crystal & space group & system & method & remark & calculated band gap E$_g$ [eV] & expt. \\
\hline
Si$_3$Ge$_4$ & C2/m & at 4 GPa & HSE06 hybrid DFT & - & 1.04 & - \\
Fe8S4TeSe3 & I4mm & +2.4% uniaxial strain along [100] & r2SCAN+D3(BJ) & - & 0.00 & - \\
CoPt$_7$ & Fm$\bar{3}$m & +1% biaxial strain in the (001) plane & HISS & - & 0.00 & - \\
Rh$_3$Zn$_2$As & P$\bar{3}$m1 & on the lattice of Rh3Zn2Sb & HSE06 hybrid DFT & - & 0.00 & - \\
BaRh3Sn2 & P6/mmm & -3% biaxial strain in the (11-20) plane & WC & - & 0.00 & - \\
L12 Pt3Sn & Pm-3m & +1.8% shear strain between [110] and [001] & r2SCAN+SOC & - & 0.00 & - \\
CaMnO$_2$ & P4/mmm & - & PBEsol+DMFT & not the ground state & 0.00 & - \\
In2TeSe & - & sheet & GW (G₀W₀@HSE06) & - & 2.69 & - \\
In$_3$Ga$_3$Se$_4$Te$_2$ & Cm & - & vdW-DF2 & - & 0.37 & - \\
La$_2$YIn$_3$Te$_6$ & C2/m & - & HSE06 hybrid DFT & - & 0.66 & - \\
Rb$_3$ScF$_6$ & Fm$\bar{3}$m & - & DD-PBE0 & - & 11.51 & - \\
MoRh$_4$Cu & I422 & - & HSE06 hybrid DFT & - & 0.00 & - \\
Zr5Se4 & I4/m & - & HISS & - & 0.00 & - \\
Ag$_2$NiSn & P4/nmm & - & HSE12 & doubtful: it relaxed to a cell whose proportions differ from the given one's by over 8% & 0.00 & - \\
Ag8Ni & I4/mmm & +3% biaxial strain in the (001) plane & HSE12 & - & 0.00 & - \\
Ni$_7$Ag & Fm$\bar{3}$m & on the lattice of Cu7Ag & HSE12 & - & 0.00 & - \\
Ag$_2$ZnSiSe$_2$Te$_2$ & C2 & - & DFT (PBEsol) & - & 0.25 & - \\
MoAl$_2$ & P6$_4$22 & - & r2SCAN meta-GGA & - & 0.00 & MoAl2 (phase not stated): band gap 0 eV (metallic, no gap) \\
CaPb$_2$S$_3$ & P$\bar{3}$m1 & on the lattice of CaSn2S3 & HISS & - & 1.78 & - \\
PtPd$_7$ & Cmmm & +1.5% uniaxial strain along [001] & r2SCAN meta-GGA & - & 0.00 & - \\
MgAuCl$_3$ & R$\bar{3}$ & - & r2SCAN meta-GGA & doubtful: it relaxed to a cell whose proportions differ from the given one's by over 8% & 2.66 & - \\
Ba$_2$IrCuCd$_4$ & Amm2 & - & DFT (PBEsol) & - & 0.00 & - \\
PdAuAl$_2$ & P$\bar{3}$m1 & on the lattice of PdAuIn2 & HSE06 hybrid DFT & - & 0.00 & - \\
Ca$_2$MgHg$_4$Ga$_3$ & P$\bar{4}$m2 & on the lattice of Ca2MgAu4Ga3 & HSE06 hybrid DFT & - & 0.00 & - \\